## MnP-type nickel monosilicide, (v_Ni–Ga_Ni) defect complex, in the energetically most favorable arrangement on its migration route
DFT (PBEsol) results
remark: a rival form or path lies close; not checked against measurements
V_rel: 1.7 Å3

## InP (indium(III) phosphide), (v_In–B_In) defect complex, in the energetically most favorable arrangement on its migration route
r2SCAN meta-GGA results
remark: this method missed its lab check
charge-state -3 relaxation volume, Fermi level pinned to the valence band edge: -53.9 Å3
relaxation volume (charge state -3, electron reservoir at the CBM): -95.0 Å3

## C54 titanium disilicide, point defect C_i, in the energetically most favorable arrangement on its migration route
RPBE results
remark: a rival form or path lies close; not checked against measurements
V_rel: 2.5 Å3

## wurtzite beryllia (space group P6_3mc), point defect F_O, lowest-energy configuration for each charge state
r2SCAN meta-GGA results
remark: not checked against measurements
charge-state +1 relaxation volume, Fermi level pinned to the valence band edge: 2.1 Å3
relaxation volume (charge state +1, electron reservoir at the CBM): 10.0 Å3
rate of change of the formation energy with equibiaxial tensile strain in (001), charge +1, Fermi level at the top of the valence band: 8 meV/%
rate of change of formation energy with axial tensile strain, stress applied along [100] only, charge +1, electron chemical potential at the valence band maximum: 3 meV/%

## bixbyite indium(III) oxide (space group Ia-3), (v_In–Zr_In) defect complex, in the energetically most favorable arrangement on its migration route
DFT (PBEsol) results
remark: a rival form or path lies close; not checked against measurements
charge-state -2 relaxation volume, Fermi level pinned to the valence band edge: 3.8 Å3
relaxation volume (charge state -2, electron reservoir at the CBM): -6.8 Å3

## B20 CoSi (space group P213), Ir on Co's site
RPBE results
remark: not checked against measurements
V_rel: 6.3 Å3
formation energy sensitivity to equibiaxial tensile strain in the (001) plane, ∂E_form/∂ε: -98 meV/%
∂E_form/∂ε for [100] uniaxial loading with free lateral relaxation, tensile strain positive: -35 meV/%

## monoclinic gallium(III) oxide, point defect Ni_i, in the energetically most favorable arrangement on its migration route
DFT (PBEsol) results
remark: a rival form or path lies close; not checked against measurements
charge-state +2 relaxation volume, Fermi level pinned to the valence band edge: 14.7 Å3
relaxation volume (charge state +2, electron reservoir at the CBM): 29.4 Å3

## MgO (magnesia), (v_O–B_Mg) defect complex, lowest-energy configuration for each charge state
r2SCAN meta-GGA results
remark: not checked against measurements
charge-state +1 relaxation volume, Fermi level pinned to the valence band edge: 3.4 Å3
relaxation volume (charge state +1, electron reservoir at the CBM): 13.2 Å3
lowest (most negative or least positive) strain derivative of the formation energy among defect orientations, (001) biaxial tension, charge state +1, Fermi level at the valence band maximum: -53 meV/%
max. slope of formation energy vs. (001) biaxial tensile strain across orientational variants of the defect, q = +1, E_F = VBM: -41 meV/%
lowest slope of formation energy vs. tensile strain among defect orientations, uniaxial stress along [110], charge +1, Fermi level at the valence band maximum: -51 meV/%
maximum strain derivative of the defect formation energy over orientations, uniaxial tension along [110], charge state +1, Fermi level at the VBM: 12 meV/%

## cassiterite (stannic oxide), (H_i–v_O) defect complex, lowest-energy configuration for each charge state
DD-r2SCAN results
remark: the pair may not be bound; not checked against measurements
charge-state +3 relaxation volume, Fermi level pinned to the valence band edge: 3.5 Å3
relaxation volume (charge state +3, electron reservoir at the CBM): 29.3 Å3
rate of change of the formation energy with equibiaxial tensile strain in (001), charge +3, Fermi level at the top of the valence band: 11 meV/%
lowest slope of formation energy vs. tensile strain among defect orientations, uniaxial stress along [100], charge +3, Fermi level at the valence band maximum: -24 meV/%
maximum strain derivative of the defect formation energy over orientations, uniaxial tension along [100], charge state +3, Fermi level at the VBM: 28 meV/%

## 4H-silicon carbide (space group P6_3mc), point defect Au_i, lowest-energy configuration for each charge state
DD-r2SCAN results
remark: not checked against measurements
charge-state +2 relaxation volume, Fermi level pinned to the valence band edge: 17.2 Å3
relaxation volume (charge state +2, electron reservoir at the CBM): 18.2 Å3
rate of change of the formation energy with equibiaxial tensile strain in (001), charge +2, Fermi level at the top of the valence band: -497 meV/%
lowest slope of formation energy vs. tensile strain among defect orientations, uniaxial stress along [100], charge +2, Fermi level at the valence band maximum: -217 meV/%
maximum strain derivative of the defect formation energy over orientations, uniaxial tension along [100], charge state +2, Fermi level at the VBM: -189 meV/%

## Ag (elemental silver), (v_Ag–Zr_Ag) defect complex, in the energetically most favorable arrangement on its migration route
RPBE results
remark: a rival form or path lies close; the same calculation in PBEsol missed its lab check
V_rel: -0.3 Å3

## cubic Rh (rhodium metal) (space group Fm-3m), P_i migration, highest-energy TS for 3D migration, P neighbors: 4 Rh
r2SCAN meta-GGA results
remark: rough, from a coarse k-mesh
V_rel: 21.7 Å3

## Al (space group Fm-3m), Mn on Al's site
r2SCAN meta-GGA results
remark: the same calculation in PBEsol missed its lab check
V_rel: -4.1 Å3
formation energy sensitivity to equibiaxial tensile strain in the (111) plane, ∂E_form/∂ε: 28 meV/%
∂E_form/∂ε for [100] uniaxial loading with free lateral relaxation, tensile strain positive: 8 meV/%

## Pt2Al3 (space group P-3m1), off-center Cl on Al's site, the 2d Al site
r2SCAN meta-GGA results
relaxation volume in a 180-site supercell: 10.5 Å3
shortest defect–Al distance: 2.33 angstrom
off-centre displacement of the Cl defect atom from its site: 1.03 angstrom
net atomic charge of the Cl defect atom from Bader analysis: -0.70 e

## W (tungsten), point defect Ta_W
r2SCAN meta-GGA results
remark: the same calculation in PBEsol missed its lab check
V_rel: 1.6 Å3
formation energy sensitivity to equibiaxial tensile strain in the (110) plane, ∂E_form/∂ε: -38 meV/%
∂E_form/∂ε for [100] uniaxial loading with free lateral relaxation, tensile strain positive: -15 meV/%

## AlN (aluminum nitride), (O_N–Hf_Al) defect complex, lowest-energy configuration for each charge state
HSE06 hybrid DFT results
remark: not checked against measurements
V_rel (q = 0): 12.0 Å3
formation energy sensitivity to equibiaxial tensile strain in the (001) plane for the defect with charge 0, ∂E_form/∂ε: -211 meV/%
minimum ∂E_form/∂ε over orientations, uniaxial tension along [100] with lateral relaxation, charge state 0: -76 meV/%
dE_f/dε for uniaxial stress ∥ [100] (ε > 0 in tension, q = 0, max. over orientations): -74 meV/%

## Si (space group Fd-3m), Zr on Si's site at the coherent twin boundary on (111), charge 0
r2SCAN (VASP) results
relaxation volume far from the fault: 6.6 Å3

## GaP (gallium(III) phosphide), point defect Cu_Ga, lowest-energy configuration for each charge state
r2SCAN meta-GGA results
remark: not checked against measurements
V_rel (q = 0): -5.5 Å3
lowest (most negative or least positive) strain derivative of the formation energy among defect orientations, (001) biaxial tension, q = 0: 4 meV/%
maximum dE_f/dε over defect orientations for biaxial tensile strain in the (001) plane, charge state 0: 50 meV/%
minimum ∂E_form/∂ε over orientations, uniaxial tension along [110] with lateral relaxation, charge state 0: -32 meV/%
dE_f/dε for uniaxial stress ∥ [110] (ε > 0 in tension, q = 0, max. over orientations): 36 meV/%

## cubic Ta (tantalum metal) (space group Im-3m), (v_Ta–Mn_Ta) defect complex, in the energetically most favorable arrangement on its migration route
r2SCAN meta-GGA results
remark: the same calculation in PBEsol missed its lab check
V_rel: -16.0 Å3

## cubic NiAl (nickel monoaluminide) (space group Pm-3m), point defect Hf_Ni
r2SCAN meta-GGA results
relaxation volume in a 216-site supercell: 16.7 Å3
shortest defect–Al distance: 2.68 angstrom
net atomic charge of the Hf defect atom from Bader analysis: 0.86 e

## zircon-type hafnium orthosilicate, point defect Mg_i, in the energetically most favorable arrangement on its migration route
r2SCAN meta-GGA results
remark: not checked against measurements
charge-state +2 relaxation volume, Fermi level pinned to the valence band edge: 8.4 Å3
relaxation volume (charge state +2, electron reservoir at the CBM): 16.4 Å3

## InGaZnO4 (space group P2/m), vacancy of In, with its cations ordered, in its lowest form at each charge
HSEsol results
remark: a doubtful state; not checked against measurements
V_rel (q = 0): 6.1 Å3

## monoclinic hafnia, point defect Pd_Hf, lowest-energy configuration for each charge state
r2SCAN meta-GGA results
remark: not checked against measurements
charge-state -1 relaxation volume, Fermi level pinned to the valence band edge: 4.3 Å3
relaxation volume (charge state -1, electron reservoir at the CBM): 3.4 Å3

## hexagonal Zr (zirconium) (space group P6_3/mmc), Zr monovacancy at an I₂-type intrinsic stacking fault on the (0001) plane
r2SCAN meta-GGA results
relaxation volume far from the fault: -9.7 Å3